Calculated properties

Crystal, Symmetry, Functional, Result
O4Sr5, "I4/m, No. 87", DFT-r2SCAN, average Sr Bader charge 1.40 e; average O Bader charge -1.55 e
Al3Mn2Si2, "Cm, No. 8", DFT-r2SCAN, average Mn Bader charge -0.96 e; average Al Bader charge 0.95 e; average Si Bader charge -0.46 e
Ag3At2Cl, "Imm2, No. 44", r²SCAN+rVV10, average Ag Bader charge 0.38 e; average At Bader charge -0.26 e; average Cl Bader charge -0.62 e
FrO8P2V, "C2/m, No. 12", r²SCAN+U, average Fr Bader charge 0.94 e; average V Bader charge 2.50 e; average P Bader charge 3.88 e; average O Bader charge -1.40 e